r2SCAN + one-dimensional multiphonon theory with HSE06 coupling predicts that Si on Hf's site next to a vacancy of O in monoclinic HfO2 in P21/c (on the O site with 3 Hf neighbours at a mean 2.08 Å, net spin 0 μB at charge 0 and 1 μB at charge -1) (remark: one vibration describes it poorly; from an extrapolated curve; such values missed their lab check badly, and real capture can be far faster) has an electron capture cross-section σn at 300 K via direct multiphonon emission, defect charge q = 0 before capture of 1.6e-15 cm². DD-r2SCAN + one-dimensional multiphonon theory with HSE06 coupling predicts that a hafnium atom occupying a silicon lattice site paired with the fluorine interstitial (Hf_Si–F_i) in α-quartz silicon(IV) oxide in P3_221, No. 154 (total magnetization (μB): 1 for q = 0, 0 for q = -1, metastable minimum for q = -1) (remark: from an extrapolated curve; other routes probably dominate; such values missed their lab check badly, and real capture can be far faster) has a σp(T = 300 K) for direct multiphonon capture of a hole at a defect of charge -1 of 8e-18 cm². DD-r2SCAN + one-dimensional multiphonon theory with HSE06 coupling gives a chromium atom occupying a zinc lattice site (CrZn) in zinc-blende ZnS in F-43m, No. 216 (μ_tot(q = +1) = 3 μB, μ_tot(q = 0) = 4 μB) (remark: from an extrapolated curve; such values missed their lab check badly, and real capture can be far faster) a σp(T = 300 K) for direct multiphonon capture of a hole at a defect of charge 0 of 2.1e-17 cm². HISS + one-dimensional multiphonon theory with HSE06 coupling gives a gallium vacancy defect paired with the hydrogen interstitial (Vac_Ga–H_i) in β-gallium sesquioxide in C2/m, No. 12 (Ga sublattice position coordinated by 4 O atoms, mean separation 1.84 Å, total spin magnetization 2 μB (charge state 0), 1 μB (charge state -1), metastable state of the 0 defect) (remark: one charge is never the lowest (negative U); the spin is unsure; the host also self-traps holes; from an extrapolated curve; near or past the s-wave limit, so it only shows fast capture; such values missed their lab check badly, and real capture can be far faster) a σp(T = 300 K) for direct multiphonon capture of a hole at a defect of charge -1 of 5.5e-14 cm². HSE06 + one-dimensional multiphonon theory predicts that a sulfur atom occupying an oxygen lattice site (SO) in hafnium zirconate (HfZrO4) in Pc, No. 7 (O site, 2 Hf + 2 Zr neighbours at a mean 2.19 Å, net moment 0 μB at charge +6 and 1 μB at charge +5) (remark: it has rearranged away from the named sites; one charge is never the lowest (negative U); an unsure charge correction; the carrier changes its orbital on the way; a lower structure may be missing; the host also self-traps holes; the repulsion is overstated; such values missed their lab check badly, and real capture can be far faster) has a σp(T = 300 K) for direct multiphonon capture of a hole at a defect of charge +5 of 1.2e-24 cm², a σp(T = 450 K) for direct multiphonon capture of a hole at a defect of charge +5 of 1.9e-23 cm² and a hole capture coefficient Cp at 300 K by direct multiphonon capture, initial charge state +5 of 9e-18 cm³/s. HSE06 + one-dimensional multiphonon theory predicts that Zr on Y's site in cubic Y2O3 in Ia-3 (on the Y site with 6 O neighbours at a mean 2.28 Å, net spin 1 μB at charge 0 and 0 μB at charge -1, in a metastable form at charge 0) (remark: such values missed their lab check badly, and real capture can be far faster) has an electron capture cross-section σn at 300 K via direct multiphonon emission, defect charge q = 0 before capture of 1.6e-15 cm², an electron capture cross-section σn at 150 K via direct multiphonon emission, defect charge q = 0 before capture of 4.3e-16 cm², an electron capture cross-section σn at 450 K via direct multiphonon emission, defect charge q = 0 before capture of 3e-15 cm², a Cn (300 K, direct multiphonon capture, defect charge q = 0 before capture) of 2.5e-08 cm³/s and an activation energy of the electron capture cross-section near 300 K, charge state 0 of 0.05 eV. HISS + one-dimensional multiphonon theory with HSE06 coupling predicts that Zn on Si's site next to interstitial O in diamond cubic Si in Fd-3m (net spin 0 μB at charge 0 and 1 μB at charge -1, in a metastable form at charge 0) (remark: from an extrapolated curve; such values missed their lab check badly, and real capture can be far faster) has an electron capture cross-section σn at 300 K via direct multiphonon emission, defect charge q = 0 before capture of 1.1e-14 cm². HISS + one-dimensional multiphonon theory with HSE06 coupling predicts that a phosphorus atom occupying a carbon lattice site paired with a native carbon interstitial (P_C–C_i) in 4H-carborundum in P6_3mc, No. 186 (h configuration on the C sublattice, M(q = +3) = 0 μ_B, M(q = +2) = 1 μ_B, with the q = +2 state metastable) (remark: it has rearranged away from the named sites; the pair isn't bound at some charges; the repulsion is overstated; depends on where the coupling is taken; such values missed their lab check badly, and real capture can be far faster) has a σp(T = 300 K) for direct multiphonon capture of a hole at a defect of charge +2 of 9.8e-24 cm². HISS + one-dimensional multiphonon theory with HSE06 coupling gives an aluminum vacancy defect (VAl) in aluminium arsenide (AlAs) (μ_tot(q = 0) = 3 μB, μ_tot(q = -1) = 2 μB) (remark: the spin is unsure; the carrier changes its orbital on the way; from an extrapolated curve; other routes probably dominate; such values missed their lab check badly, and real capture can be far faster) an electron capture cross-section σn at 300 K via direct multiphonon emission, defect charge q = 0 before capture of 1.5e-24 cm² and a σp(T = 300 K) for direct multiphonon capture of a hole at a defect of charge -1 of 5.5e-20 cm². DD-r2SCAN + one-dimensional multiphonon theory with HSE06 coupling gives Y on Al's site in wurtzite AlN in P63mc (net spin 1 μB at charge +1 and 0 μB at charge 0) (remark: such values missed their lab check badly, and real capture can be far faster) a σp(T = 300 K) for direct multiphonon capture of a hole at a defect of charge 0 of 1.4e-15 cm². DD-r2SCAN + one-dimensional multiphonon theory with HSE06 coupling predicts that a native oxygen interstitial (O_i) in monoclinic zirconium(IV) oxide in P2_1/c, No. 14 (μ_tot(q = +1) = 1 μB, μ_tot(q = 0) = 0 μB) (remark: one charge is never the lowest (negative U); one vibration describes it poorly; the host also self-traps holes; from an extrapolated curve; such values missed their lab check badly, and real capture can be far faster) has a σp(T = 300 K) for direct multiphonon capture of a hole at a defect of charge 0 of 4.4e-15 cm². HSE06 + one-dimensional multiphonon theory gives a chlorine atom occupying an oxygen lattice site (ClO) in α-aluminum(III) oxide (μ_tot(q = 0) = 1 μB, μ_tot(q = -1) = 0 μB) (remark: one charge is never the lowest (negative U); from an extrapolated curve; such values missed their lab check badly, and real capture can be far faster) an electron capture cross-section σn at 300 K via direct multiphonon emission, defect charge q = 0 before capture of 1.4e-14 cm², an electron capture cross-section σn at 150 K via direct multiphonon emission, defect charge q = 0 before capture of 1.3e-14 cm², an electron capture cross-section σn at 450 K via direct multiphonon emission, defect charge q = 0 before capture of 1.7e-14 cm², a Cn (300 K, direct multiphonon capture, defect charge q = 0 before capture) of 2.6e-07 cm³/s and an activation energy of the electron capture cross-section near 300 K, charge state 0 of 0.01 eV. DD-r2SCAN + one-dimensional multiphonon theory with HSE06 coupling gives a nitrogen atom occupying an oxygen lattice site paired with the hydrogen interstitial (N_O–H_i) in bixbyite diindium trioxide (total magnetization (μB): 1 for q = +1, 0 for q = 0, metastable minimum for q = +1) (remark: one charge is never the lowest (negative U); other routes probably dominate; depends on where the coupling is taken; such values missed their lab check badly, and real capture can be far faster) an electron capture cross-section σn at 300 K via direct multiphonon emission, defect charge q = +1 before capture of 3.1e-18 cm². HISS + one-dimensional multiphonon theory with HSE06 coupling gives an arsenic atom occupying a nitrogen lattice site paired with a nitrogen vacancy defect (AsN–VN) in gallium mononitride (GaN) (total magnetization (μB): 0 for q = +1, 1 for q = 0, metastable minimum for q = +1) (remark: from an extrapolated curve; such values missed their lab check badly, and real capture can be far faster) an electron capture cross-section σn at 300 K via direct multiphonon emission, defect charge q = +1 before capture of 2.5e-14 cm². HISS + one-dimensional multiphonon theory with HSE06 coupling predicts that a magnesium atom occupying a zinc lattice site paired with a nitrogen atom occupying an oxygen lattice site (MgZn–NO) in monoclinic indium gallium zinc oxide (InGaZnO4) in P2/m, No. 10 (cation-ordered structure, O site coordinated by 2 Ga + 2 Zn, average distance 1.99 Å, total magnetic moment 2 μB for q = +3 and 1 μB for q = +2, metastable configuration for q = +3) (remark: one charge is never the lowest (negative U); the pair isn't bound at some charges; the repulsion is overstated; such values missed their lab check badly, and real capture can be far faster) has a σp(T = 300 K) for direct multiphonon capture of a hole at a defect of charge +2 of 7.1e-23 cm². HSE06 + one-dimensional multiphonon theory predicts that an osmium atom occupying a tin lattice site (OsSn) in cassiterite (tin(IV) oxide) (μ_tot(q = +1) = 3 μB, μ_tot(q = 0) = 2 μB) (remark: other routes probably dominate; such values missed their lab check badly, and real capture can be far faster) has a σp(T = 300 K) for direct multiphonon capture of a hole at a defect of charge 0 of 5.7e-24 cm², a σp(T = 150 K) for direct multiphonon capture of a hole at a defect of charge 0 of 1.4e-24 cm², a σp(T = 450 K) for direct multiphonon capture of a hole at a defect of charge 0 of 3.7e-23 cm², a hole capture coefficient Cp at 300 K by direct multiphonon capture, initial charge state 0 of 5.7e-17 cm³/s and an apparent activation energy Eσ for hole capture at charge 0, from the cross-section near 300 K of 0.10 eV.